When Mg6Ga5Bi (Cmmm, #65) is calculated with r²SCAN, the C_abs/V of a small sphere in water (400–700 nm) is 10 μm²/μm³ and the C_abs/V of a small sphere in water (700–1350 nm) is 2.3 μm²/μm³.